First-principles data

[binary-encounter-Bethe (BEB) theory on G0W0 levels//ωB97X-D3(BJ)] gaseous GeCl2(NH3), name: amminedichlorogermanium (remark: not checked against measurements): incident electron energy at maximum ionization cross section = 64 eV
[r2SCAN on r2SCAN+rVV10 geometries] clean rutile TiO2(110), surface Ti atom (bonded to 5 O, and to Cl of the adsorbate; 1.3 Å below the adsorbate-free surface's top heavy atom; one of 3 alike) beside the adsorbed product of the step TiCl4 → TiCl3* + Cl*, θ = 0.87 nm⁻² (remark: the product may have lower forms; less sure, as electrons probably drifted into a level that the hole pulls down): Bader charge of Ti with the core hole (hole charge included) = 2.08 e